Computed values

O16 Sn7 Ti1 (Immm), Al_Sn center, 4i site, fractional coordinates 0, 0, 0.25, growth regime where this defect forms most readily; r2SCAN with HSE06 band edges; formation energy with Fermi level in mid gap 1.34 eV
Al1 Ga3 O6 (P-1), Mg_Ga center, 2i site, fractional coordinates 0.08, 0.32, 0.19, growth regime where this defect forms most readily; r2SCAN with HSE06 band edges (remark: further charges may be stable); formation energy with Fermi level in mid gap 0.91 eV
calcite-type InBO3, Mg_In center, at the defect's most favorable μ limit; r2SCAN with HSE06 band edges (remark: further charges may be stable); formation energy with Fermi level in mid gap 0.57 eV
Ag1 Au1 Ba4 O6 (Cmcm), Ba_Au center, at the defect's most favorable μ limit; r2SCAN with HSE06 band edges (remark: further charges may be stable); formation energy with Fermi level in mid gap 2.24 eV
Cd1 Mg2 O4 Zn1 (I-42m), vanadium replacing Mg, at the defect's most favorable μ limit; r2SCAN with HSE06 band edges (remark: further charges may be stable); formation energy with Fermi level in mid gap -1.01 eV
Ba2Sn3O8 (C2/m), Ba on Sn's site, site 4h at 0 0.26 0.5, in the growth that favours it most; r2SCAN with HSE06 band edges (remark: further charges may be stable); formation energy with Fermi level in mid gap 4.01 eV
Sc6TeO12 (R-3), Te on Sc's site, in the growth that favours it most; r2SCAN with HSE06 band edges (remark: further charges may be stable); formation energy with Fermi level in mid gap 0.89 eV
O4 Sn1 Ti1 (I4_1md), Nb_Ti center, at the defect's most favorable μ limit; r2SCAN with HSE06 band edges (remark: further charges may be stable); formation energy with Fermi level in mid gap -1.06 eV
Lu3ScO6 (R-3), interstitial Sc, in the growth that favours it most; r2SCAN with HSE06 band edges; formation energy with Fermi level in mid gap -0.74 eV
Li4 Nb3 O12 Ta1 (R3), Ta_Nb center, Wyckoff 3a (0, 0, 0.11), at the chemical potential limit that most favors the defect; r2SCAN with HSE06 band edges (remark: further charges may be stable); formation energy with Fermi level in mid gap -0.02 eV
alpha-B6O, N_O center, at the defect's most favorable μ limit; r2SCAN with HSE06 band edges (remark: further charges may be stable); formation energy with Fermi level in mid gap 0.23 eV
Rb5LiO2Te (P4/mmm), Li on Rb's site, site 4i at 0 0.5 0.26, in the growth that favours it most; r2SCAN+rVV10 with HSE06 band edges; formation energy with Fermi level in mid gap 1.05 eV